Computed values

reaction Ru(CH3)Cp(CO)2* → RuCp(CO)2* + CH3* on Ru(0001) by harmonic transition-state theory on optB88-vdW//rev-vdW-DF2 (remark: the same calculation in rev-vdW-DF2 missed its lab check on barriers; it probably has a faster way to split) -> log10 k_fwd (s⁻¹) at 200 °C 9.1, log10 k_fwd (s⁻¹) at 300 °C 9.8, log10 k_fwd (s⁻¹) at 400 °C 10.3, log10 k_b (s⁻¹ per site, unit coverages) at 300 °C -0.7, log10 γ at 300 °C, γ = reaction probability per gas-surface collision 0.0